Computed values

## Al1 N1 O2 Zn2 (Cmc2_1)
AMSET (on r²SCAN's bands) results
electron mobility in the photodiode: 242.1 cm²/Vs
hole drift mobility in the photodiode: 18.3 cm²/Vs

## Mo1 Pb1 Ti2 (P4/mmm)
r2SCAN results
average volume per atom: 17.8 Å^3/atom

## Co3 P1 W2 (P6_3/mmc)
r²SCAN, with independent particles results
imaginary part of the film's refractive index at 365 nm: 3.19
film refractive index at 365 nm: 3.38

## Mo4 O19 Sr7 (C2/m)
HSEsol results
calculated Eg (direct): 3.58 eV
mass per unit volume: 5.67 g cm⁻³
ΔE vs. competing phases: 7 meV atom⁻¹

## Ag2 Ge1 Se4 Sr1 (I222)
AMSET without the carriers' screening of phonons (r²SCAN's bands fitted to HSE06's, with spin-orbit coupling) results
AMSET-calculated electron mobility μe at 600 K: 46 cm²/Vs
maximum n-type power factor at 600 K (AMSET): 4.4 μW/(cm K²)
S (AMSET, ne = 10¹⁹ cm⁻³, T = 600 K): -216 μV/K
peak n-type ZT at 600 K with an assumed lattice thermal conductivity: 0.19
electron drift mobility along the second-best axis at T = 600 K from AMSET: 47 cm²/Vs
electron POP scattering rate at 600 K (undoped crystal): 163.3 per ps

## YThN2 (P4/mmm)
the Boltzmann equation for a metal (on r²SCAN's electron-phonon coupling, with PBEsol's spin-orbit correction) results
electronic mean free path ℓ at room temperature from r²SCAN, with any spin–orbit coupling correction included: 10.5 nm
intrinsic (phonon-limited) resistivity ρ at room temperature: 13.67 μΩ-cm
ρ(300 K) for 8 nm × 8 nm wire (r2SCAN, SOC-corrected where applicable): 27.8 μΩ-cm
Drude momentum relaxation time of electrons at room temperature in r2SCAN, with any spin-orbit coupling correction included: 11.8 fs
ratio of worst-direction to best-direction resistivity in r2SCAN, after any SOC correction: 1.03
phonon-limited resistivity at room temperature along the most conductive direction (r2SCAN, with any spin-orbit correction): 13.54 μΩ-cm

## Mg1 Ni1 O12 P4 (C2/c)
r²SCAN+U results
phonon mean free path at 50% cumulative lattice thermal conductivity at room temperature (BTE, r2SCAN+U): 19.3 nm
four-phonon contribution to the total scattering rate of heat-carrying phonons at room temperature (BTE, r2SCAN+U): 23.3 %

## Hf1 Ir1 Ti1 (Imma), (121) surface
r2SCAN results
specific surface energy: 2.42 J m-2